DFT results

| Formula | Space group | Case | Theory | Remark | Result | expt. |
|---|---|---|---|---|---|---|
| Lu2MgSiO6 | R-3 | - | rev-vdW-DF2 | - | calculated minimum vertical band gap 5.221 eV | - |
| V3Si2 | P4/mbm | - | PBEsol | - | atomic volume 12.8 Å³/atom | - |
| VZrI6 | P-31m | at 4 GPa | rVV10 | not the ground state | net magnetization 0.31 μB/atom | - |
| FeGa | Pm-3m | - | WC | - | calculated E_gap 0.00 eV | - |
| Al2CoY | Cmcm | +0.5% uniaxial strain along [100] | r²SCAN | - | atomic volume 17.7 Å³/atom | - |
| Co3Ni | Pmmm | - | r²SCAN | - | average DOS within approximately ±0.2 eV of the Fermi level 0.908 states/eV per atom; average band velocity magnitude at E_F 3.389 10⁵ m/s; spin polarization near the Fermi level -72.14 %; largest local spin magnetic moment μ_spin 1.977 Bohr magnetons | - |
| NiCuMoTi3 | I4/mmm | - | LDA | doubtful: it includes the strain energy of another functional's geometry | ΔE_mix vs. P4/mmm Ti3MoCu2 and P4/mmm Ti3MoNi2 3.725 meV atom⁻¹ | - |
| ordered Si0.25Ge0.75O2 | C2 | - | PBEsol | - | incompressibility 17 GPa | - |
| ordered GaP0.5As0.5 | P3m1 | - | HSE06 | - | calculated minimum vertical band gap 1.586 eV | GaP0.5As0.5 (alloy, F-43m): smallest direct gap 2.04 eV (polycrystal, 1e+17 carriers per cm³, 300 K, electroreflectance) |
| NiHfP | P-6m2 | - | r2SCAN+SOC | - | average DOS within approximately ±0.2 eV of the Fermi level 0.515 states/eV per atom; average band velocity magnitude at E_F 4.379 10⁵ m/s | - |
| Ba2Au2SnSbGe4 | Amm2 | - | HSE06 | - | lowest ω_opt(Γ) (< 0 if imaginary) 52.13 1/cm | - |
| wurtzite BeTe | - | - | PBEsol | - | atomic volume 22.1 Å³/atom | - |
| Sn2TlPtBa | Imm2 | - | HSE06 | - | calculated E_gap 0.00 eV | - |
| ordered Zr1.5Ti1.5Te2 | Amm2 | +2% uniaxial strain along [100] | HSE06+D3(BJ) | - | atomic volume 21.8 Å³/atom | - |
| Mg2Sc2Ni | I4/mmm | +2% biaxial strain in the (001) plane | HSE06 | without LO-TO splitting | maximum zone-center phonon frequency (no LO-TO splitting) 281 1/cm | - |
| PtLaP | P-6m2 | - | PET-OMAD-S (machine-learned potential) | - | G_VRH 54.48 GPa; polycrystalline Young's modulus (Hill) 142.7 GPa; elastic modulus C11 229.5 GPa; elastic modulus C12 113.2 GPa; elastic modulus C13 80.52 GPa; elastic modulus C33 151.9 GPa | - |
| Ta3Nb2W | Cmmm | - | WC | - | calculated E_gap 0.00 eV | - |
| Al2CuNaSe4 | I-4 | - | HSE06 | - | lowest ω_opt(Γ) (< 0 if imaginary) 54.96 1/cm | - |
| Al2Mn2YC | P4/mmm | - | LDA | - | average DOS within approximately ±0.4 eV of the Fermi level 0.598 states/eV per atom; spin polarization near the Fermi level -9.32 %; largest local spin magnetic moment μ_spin 0.875 Bohr magnetons | - |
| InGeCrF6 | P3 | - | LDA+U+SOC | - | largest local spin magnetic moment μ_spin 2.952 Bohr magnetons; largest magnitude of the atomic orbital moment μ_L 0.050 Bohr magnetons | - |
| Ir2LaBaGe2 | P4mm | - | r²SCAN | - | formation energy per atom -0.73 eV/atom | - |
| ordered Hf0.5Ti1.5P | I4mm | - | AM05 | - | atomic volume 15.0 Å³/atom | - |
| Na2KPOS3 | Cm | +1.5% biaxial strain in the (001) plane | r²SCAN | - | a 7.864 Å; unit-cell edge length b 9.700 Å; c-axis lattice parameter 5.729 Å; ρ_calc 2.139 g/cm³; average distance from each atom to its closest neighbor 2.119 Å; smallest first-neighbour distance of oxygen 1.531 Å | - |
| CsGeSb | P3m1 | - | vdW-DF3-opt2 | - | formation energy per atom -0.31 eV/atom | - |
| RuGa2 | Fddd | - | HSE06 | - | atomic volume 13.9 Å³/atom | - |
| SnTi4AgC2 | P-6m2 | - | PET-OMat-S (machine-learned potential) | - | atomic volume 14.7 Å³/atom | - |
| antiperovskite InLa3O | - | +1.5% uniaxial strain along [110] | r²SCAN | - | average DOS within approximately ±0.2 eV of the Fermi level 0.594 states/eV per atom; strain energy per atom 1.822 meV atom⁻¹; uniaxial stress σ (positive in tension) 1.437 GPa | - |
| SnSc3O | Pm-3m | - | SCAN | - | formation energy per atom -1.65 eV/atom | - |
| LaMgNO | Pmc2_1 | - | PBEsol | - | formation energy per atom -1.99 eV/atom | - |
| AlGaBP3 | P3m1 | +1.5% biaxial strain in the (0001) plane, other dimensions held | r²SCAN | - | strain energy per atom 5.523 meV atom⁻¹; mean in-plane stress (negative in compression) 3.325 GPa | - |
| PtPdTi | P6_3/mmc | - | LDA | - | formation energy per atom -0.79 eV/atom | - |
| Hg5CdS2Se4 | P1 | - | HSE06 | doubtful: the gap is so narrow that the bands may be inverted | orientationally averaged effective hole mass (harmonic average) 0.072 m₀ | - |